First-principles data

1. V5La4Pb6Sr2S22 (No. 2): r2SCAN+rVV10 calculated band gap 0.29 eV
2. MoSr3O6 (No. 1): r2SCAN total magnetic moment per atom 0.00 μB/atom
3. Mo2N3 (No. 193): r2SCAN density 7.79 g/cc, cohesive energy of the solid 5.56 eV/atom
4. La2Y68Hf3Mo11O144 (P1): Slack's formula on r2SCAN's elastic constants lattice thermal conductivity at room temperature from the Slack model 1.1 W/mK
5. MgHf (P-6m2): r2SCAN+rVV10 enthalpy of formation 0.04 eV/atom
6. CuAg2O4 (No. 88): r2SCAN+U+rVV10 enthalpy of formation -0.28 eV/atom
7. MnCoNiGe (F-43m): r2SCAN density 8.43 g/cc, E_hull (compound itself excluded from the hull) 13 meV atom⁻¹, cohesive energy of the solid 4.41 eV/atom, N(E_F) 0.25 per eV per atom
8. Ca2As2O7 (No. 15): r2SCAN density 3.60 g/cc, E_hull (compound itself excluded from the hull) 6 meV atom⁻¹, cohesive energy of the solid 4.98 eV/atom
9. Al2NiGeO6 (No. 146): r2SCAN+U E_hull (compound itself excluded from the hull) 38 meV atom⁻¹
10. CsCl-type TlCl: an optimally tuned hybrid (PBE-based) optimally tuned short-range exact-exchange fraction 35.9 %, second central moment of the Wannier function used in the tuning procedure 2.12 Å²
11. Sn14Ti4RhBiO40 (No. 2): r2SCANh enthalpy of formation -2.04 eV/atom
12. MgZnSi2P4 (I-4): LAK density 2.76 g/cc, E_hull (compound itself excluded from the hull) 11 meV atom⁻¹